hydrolytic cleavage of the Si-O bond in aqueous Si(CH3)(OH)2-OSiH3 (a cluster representing a low-k OSG dielectric), 4 further explicit waters, in pure water, associative path; ωB97M-V/C-PCM//B3LYP-D4 (remark: this method missed its lab check); ΔG‡ at 25 °C (maximum rise in G from the reactants or any prior minimum): 107.2 kJ/mol; base-10 logarithm of the per-bond Eyring rate (s⁻¹) in neat water at 25 °C: -6.0
aqueous-phase scission of the zirconium–oxygen bond in ZrF3-OZr(OH)3 (a molecular model for ZrO2) by H3PO4, 3 further explicit waters, etchant at 1 mol/L, an alternative to the lowest path found, a path on which the metal first binds the new group; r2SCAN-D4/SMD//B3LYP-D4 (remark: this method missed its lab check; the metal has fewer neighbors than in many solids, so may react far more easily than its film; the metal may hold too few waters; ωB97M-V's barriers on metals are below measured ones; forms with a further bridge, which can be much lower, were left out); ΔG‡ at 25 °C (maximum rise in G from the reactants or any prior minimum): 39.4 kJ/mol
the aqueous cleavage of the Ge-O bond of Ge(SiH3)3-OH (a cluster model of SiGe) by water, 3 further explicit waters, in pure water, an alternative to the lowest path found, associative path; LC-ωPBE-D3(BJ)/SMD//B3LYP-D4 (remark: this method missed its lab check); ΔG‡ at 25 °C (maximum rise in G from the reactants or any prior minimum): 111.0 kJ/mol
reaction Si(SiH3)(OH)2-SiH3 + HF (Si-Si cleavage, aqueous, Si cluster model), 4 further explicit waters, etchant at 1 mol/L, associative path; LC-ωPBE-D3(BJ)/SMD//B3LYP-D4 (remark: this method missed its lab check); ΔG‡ at 25 °C (maximum rise in G from the reactants or any prior minimum): 90.0 kJ/mol; lg(k/s⁻¹) per bond from Eyring theory at 25 °C and c(etchant) = 1 mol/L: -3.0
the aqueous cleavage of the Si-P bond of SiH2(OH)-PH2 (a cluster model of phosphorus-doped silicon) by OH⁻ with N(CH3)4⁺, 3 further explicit waters, etchant at 1 mol/L, its parts already together, associative path; ωB97M-V/C-PCM//B3LYP-D4 (remark: this method missed its lab check); ΔG‡ at 25 °C (maximum rise in G from the reactants or any prior minimum): 51.4 kJ/mol; log10 of the per-bond transition state theory rate in s⁻¹ at 25 °C with 1 M preformed etchant complex: 3.8
aqueous oxidation of the Si-Si bond of Si(OH)3-SiH2CH3 (a cluster model of carbon-doped silicon) by H2O2, 3 further explicit waters, etchant at 1 mol/L, multistep oxidation; PBE0-D3(BJ)/SMD//B3LYP-D4 (remark: this method missed its lab check); ΔG‡ at 25 °C (maximum rise in G from the reactants or any prior minimum): 91.0 kJ/mol; lg(k/s⁻¹) per bond from Eyring theory at 25 °C and c(etchant) = 1 mol/L: -3.1
H3PO4-facilitated splitting of the Si–N linkage of SiF3-NHSi(OH)3 (a molecular model of silicon nitride) by water in aqueous media, 3 further explicit waters, etchant at 1 mol/L, associative path; ωB97M-V/SMD//B3LYP-D4 (remark: this method missed its lab check; ωB97M-V's Si-N barriers are far below those from measured etch rates); ΔG‡ at 25 °C (maximum rise in G from the reactants or any prior minimum): 63.0 kJ/mol; lg(k/s⁻¹) per bond from Eyring theory at 25 °C and c(etchant) = 1 mol/L: 1.7
aqueous cleavage of the Si-As bond of SiH2(OH)-AsH2 (a cluster model of arsenic-doped silicon) by F⁻ with NH4⁺, 3 further explicit waters, etchant at 1 mol/L, its parts already together, associative path; ωB97M-V/C-PCM//B3LYP-D4 (remark: this method missed its lab check); ΔG‡ at 25 °C (maximum rise in G from the reactants or any prior minimum): 38.4 kJ/mol; log10 of the per-bond transition state theory rate in s⁻¹ at 25 °C with 1 M preformed etchant complex: 6.1
aqueous cleavage of the Si-O bond of Si(OH)3-OPO(OH)2 (a cluster model of phosphosilicate glass) by F⁻ with NH4⁺, 3 further explicit waters, etchant at 1 mol/L, its parts already together, associative path; r2SCAN-D4/SMD//B3LYP-D4 (remark: this method missed its lab check); ΔG‡ at 25 °C (maximum rise in G from the reactants or any prior minimum): 34.0 kJ/mol; log10 of the per-bond transition state theory rate in s⁻¹ at 25 °C with 1 M preformed etchant complex: 6.8
the aqueous cleavage of the Si-O bond of Si(OH)3-OSi(OH)3 (a cluster model of SiO2) by HF, 6 further explicit waters, etchant at 1 mol/L, associative path; r2SCAN-D4/SMD//B3LYP-D4 (remark: this method missed its lab check); ΔG‡ at 25 °C (maximum rise in G from the reactants or any prior minimum): 37.4 kJ/mol; lg(k/s⁻¹) per bond from Eyring theory at 25 °C and c(etchant) = 1 mol/L: 6.2
aqueous cleavage of the Si-O bond of SiH(CH3)2-OSiH3 (a cluster model of a silylated oxide or low-k film) by acid hydrolysis with H3O⁺, 3 further explicit waters, etchant at 1 mol/L, associative path; LC-ωPBE-D3(BJ)/SMD//B3LYP-D4 (remark: this method missed its lab check; probably too high, as the hydronium must stay beside the bond); ΔG‡ at 25 °C (maximum rise in G from the reactants or any prior minimum): 87.3 kJ/mol; lg(k/s⁻¹) per bond from Eyring theory at 25 °C and c(etchant) = 1 mol/L: -2.5
aqueous cleavage of the Ge-Ge bond of Ge(OGeH3)(GeH3)2-GeH3 (a cluster model of germanium under its native oxide) by water, 3 further explicit waters, in pure water, an alternative to the lowest path found, direct path with no adduct; r2SCAN-D4/SMD//B3LYP-D4 (remark: this method missed its lab check; ωB97M-V's barriers for Ge and SiGe are far above those from measured etch rates); ΔG‡ at 25 °C (maximum rise in G from the reactants or any prior minimum): 142.3 kJ/mol
H3PO4-facilitated splitting of the Si–N linkage of SiF3-NHSiF3 (a molecular model of silicon nitride) by water in aqueous media, 3 further explicit waters, etchant at 1 mol/L, associative path; ωB97M-V/C-PCM//B3LYP-D4 (remark: this method missed its lab check; ωB97M-V's Si-N barriers are far below those from measured etch rates); ΔG‡ at 25 °C (maximum rise in G from the reactants or any prior minimum): 46.3 kJ/mol; lg(k/s⁻¹) per bond from Eyring theory at 25 °C and c(etchant) = 1 mol/L: 4.7
aqueous oxidation of the Si-Si bond of SiH2(NH2)-SiH3 (a cluster model of silicon-rich nitride) by H2O2, 3 further explicit waters, etchant at 1 mol/L, multistep oxidation; LC-ωPBE-D3(BJ)/SMD//B3LYP-D4 (remark: this method missed its lab check; probably overstates the barrier, as another protonated group would leave first); ΔG‡ at 25 °C (maximum rise in G from the reactants or any prior minimum): 87.1 kJ/mol; lg(k/s⁻¹) per bond from Eyring theory at 25 °C and c(etchant) = 1 mol/L: -2.5
the aqueous cleavage of the Si-O bond of Si(NH2)3-OSiH3 (a cluster model of silicon oxynitride) by HO2⁻ (keeping its O-O bond), 3 further explicit waters, etchant at 1 mol/L, associative path; r2SCAN-D4/SMD//B3LYP-D4 (remark: this method missed its lab check; probably overstates the barrier, as another protonated group would leave first); ΔG‡ at 25 °C (maximum rise in G from the reactants or any prior minimum): 67.1 kJ/mol; lg(k/s⁻¹) per bond from Eyring theory at 25 °C and c(etchant) = 1 mol/L: 1.0
the aqueous cleavage of the Si-Ge bond of SiH(OH)2-GeH3 (a cluster model of SiGe) by water (helped by NH3), 3 further explicit waters, etchant at 1 mol/L, associative path; ωB97M-V/SMD//B3LYP-D4 (remark: this method missed its lab check; ωB97M-V's barriers for Ge and SiGe are far above those from measured etch rates); ΔG‡ at 25 °C (maximum rise in G from the reactants or any prior minimum): 52.9 kJ/mol; lg(k/s⁻¹) per bond from Eyring theory at 25 °C and c(etchant) = 1 mol/L: 3.5; log10 of the dilute-limit bimolecular TST rate constant per bond in M⁻¹ s⁻¹ at 25 °C: 3.5
the aqueous cleavage of the Ge-Si bond of Ge(SiH3)(OH)2-SiH3 (a cluster model of SiGe) by OH⁻, 6 further explicit waters, etchant at 1 mol/L, associative path; PBE0-D3(BJ)/SMD//B3LYP-D4 (remark: this method missed its lab check; ωB97M-V's barriers for Ge and SiGe are far above those from measured etch rates); ΔG‡ at 25 °C (maximum rise in G from the reactants or any prior minimum): 75.5 kJ/mol; lg(k/s⁻¹) per bond from Eyring theory at 25 °C and c(etchant) = 1 mol/L: -0.4
the aqueous cleavage of the Si-O bond of SiF-O at a corner of the prism Si6O9, on the edge between its two triangles, whose other corners bear H (a cluster model of SiO2) by HF with H3O⁺, 3 further explicit waters, etchant at 1 mol/L, its parts already together, associative path; ωB97M-V/C-PCM//B3LYP-D4 (remark: this method missed its lab check); ΔG‡ at 25 °C (maximum rise in G from the reactants or any prior minimum): 72.2 kJ/mol; log10 of the per-bond transition state theory rate in s⁻¹ at 25 °C with 1 M preformed etchant complex: 0.1
F⁻-containing aqueous H2O2 oxidation of the Si-C bond of Si(OH)F2-CH3 (cluster model of a low-k dielectric organosilicate), 3 further explicit waters, etchant at 1 mol/L, its parts already together, multistep oxidation; ωB97M-V/C-PCM//B3LYP-D4 (remark: this method missed its lab check; probably too high, as this functional overestimates saddles with a long O-O bond); ΔG‡ at 25 °C (maximum rise in G from the reactants or any prior minimum): 128.5 kJ/mol; log10 of the per-bond transition state theory rate in s⁻¹ at 25 °C with 1 M preformed etchant complex: -9.7
HF attack on Si(OH)3-CH2Si(OH)3 (a cluster representing SiC or SiCO) in water leading to Si–C cleavage, 3 further explicit waters, etchant at 1 mol/L, associative path; r2SCAN-D4/SMD//B3LYP-D4 (remark: this method missed its lab check); ΔG‡ at 25 °C (maximum rise in G from the reactants or any prior minimum): 134.1 kJ/mol; lg(k/s⁻¹) per bond from Eyring theory at 25 °C and c(etchant) = 1 mol/L: -10.7
HF2⁻-induced splitting of Si(GeH3)(OH)F-GeH3 (SiGe model cluster) at its Si–Ge bond under aqueous conditions, 3 further explicit waters, etchant at 1 mol/L, associative path; ωB97M-V/C-PCM//B3LYP-D4 (remark: this method missed its lab check; the vibrations don't confirm a saddle; ωB97M-V's barriers for Ge and SiGe are far above those from measured etch rates); ΔG‡ at 25 °C (maximum rise in G from the reactants or any prior minimum): 36.1 kJ/mol; lg(k/s⁻¹) per bond from Eyring theory at 25 °C and c(etchant) = 1 mol/L: 6.5
HfF3-NH2 + H2O2 reaction (aq, Hf–N cleavage, O–O retained, cluster model of oxidized Hf nitride surface), 3 further explicit waters, etchant at 1 mol/L, a path on which the metal first binds the new group; LC-ωPBE-D3(BJ)/SMD//B3LYP-D4 (remark: this method missed its lab check; the metal has fewer neighbors than in many solids, so may react far more easily than its film; the metal may hold too few waters; ωB97M-V's barriers on metals are below measured ones); ΔG‡ at 25 °C (maximum rise in G from the reactants or any prior minimum): 49.9 kJ/mol; lg(k/s⁻¹) per bond from Eyring theory at 25 °C and c(etchant) = 1 mol/L: 4.1
the aqueous cleavage of the Si-Si bond of SiF3-SiH2SiH3 (a cluster model of silicon) by F⁻, 3 further explicit waters, etchant at 1 mol/L, associative path; PBE0-D3(BJ)/SMD//B3LYP-D4 (remark: this method missed its lab check); ΔG‡ at 25 °C (maximum rise in G from the reactants or any prior minimum): 71.2 kJ/mol; lg(k/s⁻¹) per bond from Eyring theory at 25 °C and c(etchant) = 1 mol/L: 0.3
HF attack on Si(OH)3-CH2SiH3 (a cluster representing SiC or SiCO) in water leading to Si–C cleavage, 3 further explicit waters, etchant at 1 mol/L, an alternative to the lowest path found, associative path; LC-ωPBE-D3(BJ)/SMD//B3LYP-D4 (remark: this method missed its lab check); ΔG‡ at 25 °C (maximum rise in G from the reactants or any prior minimum): 163.6 kJ/mol
Al–N bond cleavage in AlF2(H2O)-NHAl(OH)2(H2O) (a cluster model of AlN) by F⁻ in aqueous solution, 3 further explicit waters, etchant at 1 mol/L, a path on which the metal first binds the new group; r2SCAN-D4/SMD//B3LYP-D4 (remark: this method missed its lab check; the metal has fewer neighbors than in many solids, so may react far more easily than its film; the metal may hold too few waters; ωB97M-V's barriers on metals are below measured ones; forms with a further bridge, which can be much lower, were left out); ΔG‡ at 25 °C (maximum rise in G from the reactants or any prior minimum): 47.8 kJ/mol; lg(k/s⁻¹) per bond from Eyring theory at 25 °C and c(etchant) = 1 mol/L: 4.4
the aqueous cleavage of the In-As bond of InCl2(H2O)-AsH2 (a cluster model of InAs) by HF, 3 further explicit waters, etchant at 1 mol/L, an alternative to the lowest path found, a path on which the metal first binds the new group; PBE0-D3(BJ)/SMD//B3LYP-D4 (remark: this method missed its lab check; the vibrations don't confirm a saddle; the metal has fewer neighbors than in many solids, so may react far more easily than its film; the metal may hold too few waters; ωB97M-V's barriers on metals are below measured ones); ΔG‡ at 25 °C (maximum rise in G from the reactants or any prior minimum): 69.9 kJ/mol
aqueous PAA + HF oxidation of the Si–Ge bond of SiH2(OH)–GeH3, a SiGe cluster model, 3 further explicit waters, etchant at 1 mol/L, its parts already together, a second alternative to the lowest path found, multistep oxidation; r2SCAN-D4/SMD//B3LYP-D4 (remark: this method missed its lab check; ωB97M-V's barriers for Ge and SiGe are far above those from measured etch rates); ΔG‡ at 25 °C (maximum rise in G from the reactants or any prior minimum): 53.4 kJ/mol
hydrolytic Si–N scission by the acid H3O⁺(aq) in a Si(NHSiH3)(NH2)2-NH2 cluster representing silicon nitride, 3 further explicit waters, etchant at 1 mol/L, associative path; ωB97M-V/C-PCM//B3LYP-D4 (remark: this method missed its lab check; ωB97M-V's Si-N barriers are far below those from measured etch rates); Gibbs free energy barrier at 25 °C (largest rise from the reactants or any preceding minimum, including off-path minima): 28.5 kJ/mol
aqueous cleavage of the Zn-O bond of Zn(OH)(H2O)2-OZn(OH)(H2O)2 (a cluster model of an oxide of In, Ga, Zn or Sn, such as IGZO or ITO) by acetic acid, 3 further explicit waters, etchant at 1 mol/L, a path on which the metal first binds the new group; ωB97M-V/SMD//B3LYP-D4 (remark: this method missed its lab check; the metal has fewer neighbors than in many solids, so may react far more easily than its film; the metal may hold too few waters; ωB97M-V's barriers on metals are below measured ones; forms with a further bridge, which can be much lower, were left out); ΔG‡ at 25 °C (maximum rise in G from the reactants or any prior minimum): 35.8 kJ/mol; lg(k/s⁻¹) per bond from Eyring theory at 25 °C and c(etchant) = 1 mol/L: 6.5
the aqueous cleavage of the Hf-O bond of Hf(OH)3-OY(OH)2(H2O) (a cluster model of doped or mixed HfO2) by HF, 3 further explicit waters, etchant at 1 mol/L, a path on which the metal first binds the new group; PBE0-D3(BJ)/SMD//B3LYP-D4 (remark: this method missed its lab check; a structure keeps a stray imaginary mode; the metal has fewer neighbors than in many solids, so may react far more easily than its film; the metal may hold too few waters; ωB97M-V's barriers on metals are below measured ones; forms with a further bridge, which can be much lower, were left out); ΔG‡ at 25 °C (maximum rise in G from the reactants or any prior minimum): 49.0 kJ/mol; lg(k/s⁻¹) per bond from Eyring theory at 25 °C and c(etchant) = 1 mol/L: 4.2
Si–H oxidation in SiH2(SiH3)–H (Si cluster model) by H2SO5(aq), 3 further explicit waters, etchant at 1 mol/L, its parts already together, one-step oxidation; ωB97M-V/C-PCM//B3LYP-D4 (remark: this method missed its lab check; B3LYP-D4 and ωB97M-V disagree, so the saddle may be misplaced; probably too high, as this functional overestimates saddles with a long O-O bond); ΔG‡ at 25 °C (maximum rise in G from the reactants or any prior minimum): 144.7 kJ/mol; log10 of the per-bond transition state theory rate in s⁻¹ at 25 °C with 1 M preformed etchant complex: -12.6
the aqueous cleavage of the Si-O bond of Si(OH)F2-OSiH3 (a cluster model of SiO2) by OH⁻, 1 further explicit water, etchant at 1 mol/L, associative path; ωB97M-V/SMD//B3LYP-D4 (remark: this method missed its lab check; with so few waters the barrier may be far off); ΔG‡ at 25 °C (maximum rise in G from the reactants or any prior minimum): 64.6 kJ/mol; lg(k/s⁻¹) per bond from Eyring theory at 25 °C and c(etchant) = 1 mol/L: 1.5